We ran DFT-r2SCAN on the (111) surface of B20 FeGe in P213 (ending in half a plane of Fe over Ge) and found that its mean specific surface energy is 1.25 J/m² and its azimuthally averaged mean surface stress (tensile > 0) is 1.6 N/m.
When tetragonal Y5Al2Sb(1 1 0) in I4/mcm, no. 140 (top layer a half layer of Y, then Y2Sb2 and, on the other side, top layer a half layer of Y, then Al) is calculated with DFT-r2SCAN, the mean specific surface energy is 1.19 J/m² and the azimuthally averaged mean surface stress (tensile > 0) is 1.0 N/m.
When the (110) surface of Sc3AgN in I4/mcm (ending in Sc over Sc2N2 and, on the other side, ending in Sc2Ag2 over Sc) is calculated with DFT-r2SCAN, the mean specific surface energy is 1.44 J/m² and the azimuthally averaged mean surface stress (tensile > 0) is 1.0 N/m.
When monoclinic Rh3IrGe4(0 0 1) in Pm, no. 6 (top layer Ge, then Rh, Rh, Ge, Ge and Rh and, on the other side, top layer Ge, then Ir) is calculated with DFT-r2SCAN, the mean specific surface energy is 1.68 J/m² and the azimuthally averaged mean surface stress (tensile > 0) is -0.8 N/m.
We ran DFT-r2SCAN on rhombohedral SrCa2Ag2Al7(0001) in R-3m, no. 166 (top layer Al, then Ca and, on the other side, top layer Ca, then 3 Al) and found that its mean specific surface energy is 1.08 J/m² and its azimuthally averaged mean surface stress (tensile > 0) is 1.2 N/m.
We ran DFT-r2SCAN on orthorhombic BaZnSn2(0 1 0) in Cmcm, no. 63 (top layer Zn, then 2 Sn and, on the other side, top layer Ba, then Sn) and found that its mean specific surface energy is 0.71 J/m² and its azimuthally averaged mean surface stress (tensile > 0) is 0.0 N/m.
We ran DFT-r2SCAN on orthorhombic Ca3Pt4Si4(0 1 1) in Immm, no. 71 (top layer Ca, then Ca and Pt and, on the other side, top layer Ca, then Pt) and found that its mean specific surface energy is 1.09 J/m² and its azimuthally averaged mean surface stress (tensile > 0) is 1.0 N/m.
We ran DFT-r2SCAN on the (111) surface of W6Fe6C in Fd-3m (ending in 3 Fe over Fe and, on the other side, ending in Fe over 3 W) and found that its mean specific surface energy is 3.19 J/m² and its azimuthally averaged mean surface stress (tensile > 0) is 3.8 N/m.
When monoclinic Cu2GaSe2S(0 1 0) in Cc, no. 9 (top layer GaSeS, then Cu and, on the other side, top layer CuSe, then CuSe) is calculated with DFT-r2SCAN, the mean specific surface energy is 0.48 J/m² and the azimuthally averaged mean surface stress (tensile > 0) is 0.3 N/m.
We ran r²SCAN+rVV10 on cubic InGa3Sb4(1 1 0) in P-43m, no. 215 (top layer Ga2Sb2, then InGaSb2 and, on the other side, top layer InGaSb2, then Ga2Sb2) and found that its mean specific surface energy is 0.63 J/m² and its azimuthally averaged mean surface stress (tensile > 0) is 0.5 N/m.
When the (10-10) surface of La6NiGe2S14 in P3 (ending in S over S and La) is calculated with DFT-r2SCAN, the mean specific surface energy is 0.63 J/m², the occupied surface-state energy referenced to the valence band top is 0.25 eV, the surface LUMO depth below the bulk conduction band minimum is 0.38 eV and the azimuthally averaged mean surface stress (tensile > 0) is 1.2 N/m.
When rhombohedral Cu3Cr8SnS16(10-14) in R3m, no. 160 (top layer a half layer of Cu, then Cr4S8) is calculated with DFT-r2SCAN, the mean specific surface energy is 0.63 J/m² and the azimuthally averaged mean surface stress (tensile > 0) is 0.0 N/m.
Experiment gives SiO2 (phase not stated) a mean surface energy of 0.3 J/m². When monoclinic SiO2(1 1 0) in Cc, no. 9 (top layer O, then Si and, on the other side, top layer O, then SiO) is calculated with DFT-r2SCAN, the mean specific surface energy is 1.39 J/m², the occupied surface-state energy referenced to the valence band top is 3.60 eV, the surface LUMO depth below the bulk conduction band minimum is 0.95 eV and the azimuthally averaged mean surface stress (tensile > 0) is 0.2 N/m.
We ran DFT-r2SCAN on tetragonal MnCoGa(0 0 1) in I4mm, no. 107 (top layer Ga, then Co and, on the other side, top layer Mn, then Co) and found that its mean specific surface energy is 1.53 J/m² and its azimuthally averaged mean surface stress (tensile > 0) is 3.1 N/m.
We ran DFT-r2SCAN on hexagonal SrHgSn(0001) in P6_3mc, no. 186 (top layer Hg, then Sn and, on the other side, top layer Sr, then Sn) and found that its mean specific surface energy is 0.71 J/m² and its azimuthally averaged mean surface stress (tensile > 0) is -0.3 N/m.
When orthorhombic AgAlSeS(1 0 1) in I2_12_12_1, no. 24 (top layer Se, then Al and, on the other side, top layer Ag, then S) is calculated with DFT-r2SCAN, the mean specific surface energy is 0.49 J/m², the occupied surface-state energy referenced to the valence band top is 0.18 eV and the azimuthally averaged mean surface stress (tensile > 0) is -0.1 N/m.
When monoclinic NiP2O6(1 1 -1) in C2/c, no. 15 (top layer O (out of PO), then P, O, O (out of NiO), O and 2 O and, on the other side, top layer O, then Ni (out of NiO), O, PO, O, O, O, PO, P (out of PO) and O) is calculated with r²SCAN+U, the mean specific surface energy is 0.78 J/m², the occupied surface-state energy referenced to the valence band top is 1.17 eV, the surface LUMO depth below the bulk conduction band minimum is 1.04 eV and the azimuthally averaged mean surface stress (tensile > 0) is 0.8 N/m.
When the (021) surface of MoP2 in Cmc21 (ending in half a plane of P over P and Mo and, on the other side, ending in half a plane of P over P and P) is calculated with DFT-r2SCAN, the mean specific surface energy is 1.61 J/m² and the azimuthally averaged mean surface stress (tensile > 0) is 2.9 N/m.
When filled skutterudite PrFe4Sb12(1 1 1) (top layer PrSb3 (out of PrSb6), then 3 Sb and, on the other side, top layer 3 Sb (out of PrSb6), then 3 Sb) is calculated with DFT-r2SCAN, the mean specific surface energy is 0.84 J/m² and the azimuthally averaged mean surface stress (tensile > 0) is 0.2 N/m.
When rhombohedral Sb16Se3(10-14) in R-3m, no. 166 (top layer Sb, then Sb, Sb, Sb and Se) is calculated with r²SCAN+rVV10, the mean specific surface energy is 0.49 J/m² and the azimuthally averaged mean surface stress (tensile > 0) is 0.9 N/m.
We ran DFT-r2SCAN on rhombohedral Mn2TiV3(PO4)6(01-12) in R3, no. 146 (top layer a half layer of Mn, then 2 O and 4 O and, on the other side, top layer a half layer of Mn, then 2 O) and found that its mean specific surface energy is 0.79 J/m² and its azimuthally averaged mean surface stress (tensile > 0) is 0.4 N/m.
We ran DFT-r2SCAN on tetragonal Y2Zr8O19(0 0 1) in P-4m2, no. 115 (top layer O, then Zr, O and O and, on the other side, top layer O, then Zr, O, O and Y) and found that its mean specific surface energy is 1.51 J/m², its occupied surface-state energy referenced to the valence band top is 0.25 eV and its azimuthally averaged mean surface stress (tensile > 0) is 1.8 N/m.
When the (001) surface of Ca7In3O2 in Cmmm (ending in Ca5O2 over Ca2In3 and, on the other side, ending in Ca2In3 over Ca5O2) is calculated with DFT-r2SCAN, the mean specific surface energy is 0.84 J/m² and the azimuthally averaged mean surface stress (tensile > 0) is 0.3 N/m.
When tetragonal CaIrSi3(0 0 1) in I4mm, no. 107 (top layer Ca, then Si and, on the other side, top layer Ir, then 2 Si) is calculated with DFT-r2SCAN, the mean specific surface energy is 1.57 J/m² and the azimuthally averaged mean surface stress (tensile > 0) is 1.1 N/m.